DFT results

crystal; space group; functional; theoretical band gap [eV]
MgTiF6 (magnesium hexafluorotitanate); Fm-3m; HSE06; 6.8